Calculated properties

A freestanding sheet of BiSb₃S₆ was studied in GLLB-SC, where its computed band gap equals 1.5 eV.